First-principles data

Calculations on an orthorhombic GaHo$_{3}$S$_{6}$(010) slab (space group Cmc2$_{1}$) (outermost layer 2 S, subsurface S, from the bulk band edges) with DFT (r2SCAN) (remark: 4f levels left out) yield an IP of 7.18 eV. Calculations on the (110) surface of Cs4TlSbCl12 (space group I41/amd) (ending in half a plane of Cl over 2 Cl, 2 Cs, TlSbCl4, 2 Cs, 2 Cl and 4 Cl, from the bulk band edges) with hybrid DFT (HSE06) yield an EA of 5.60 eV. With DFT (r2SCAN), we obtain for a zinc orthosilicate-III(100) slab (outermost layer Zn$_{2}$O$_{2}$, subsurface O) a computed energy gap at the surface of 2.94 eV. With r²SCAN with HSE06 band edges, we obtain for Cl$_{\mathrm{O}}$ in tetragonal O$_{6}$Sc$_{2}$Sr$_{3}$ (space group I4/mmm) (site 4e at 0 0 0.3, in the growth that favours it most) (remark: further charges may be stable) an energy of formation for net charge +1 with the electron chemical potential at the VBM of -1.85 eV and an energy of formation for net charge 0 with the electron chemical potential at the VBM of 1.29 eV. With DFT (r2SCAN), we obtain for a tetragonal Ga$_{12}$La$_{2}$Ni(102) slab (space group P4/nbm) (outermost layer Ga, subsurface 2 Ga, Ga, 2 Ga, Ga, La$_{2}$Ni and 2 Ga) a γ$_{surf}$ of 1.08 J/m². Calculations on B interstitial migration in bcc columbium with DFT (r2SCAN) yield an energy barrier for three-dimensional migration of 0.88 eV. Calculations on O$_{\mathrm{P}}$ in hexagonal AsPRb$_{2}$Zn$_{2}$ (space group P$\bar{6}$m2) (in the growth that favours it most) with r²SCAN+rVV10 with HSE06 band edges (remark: further charges may be stable) yield an energy of formation for net charge +1 with the electron chemical potential at the VBM of 2.15 eV and an energy of formation for net charge -1 with the electron chemical potential at the VBM of 4.50 eV. With DFT (r2SCAN), we obtain for the Hf$_{\mathrm{La}}$–N$_{\mathrm{O}}$ pair in A-type lanthanum sesquioxide (remark: Hf_La–N_O(+5) may not be converged) a (5+/3+) level relative to the valence band maximum of 0.78 eV.